First-principles data

ClInO (space group Pmmn, No. 59) by PBE+D3(BJ) => directionally averaged hole effective mass (harmonic mean) 1.427 m_0